hybrid DFT (HSE06) run on LiCdAlTe3 [#8] finished: E_form = -0.76 eV atom⁻¹
r2SCAN+SOC run on MgCu2Sn2 [#12] finished: density of states N(E) averaged over approximately EF ± 0.2 eV = 0.278 states/eV per atom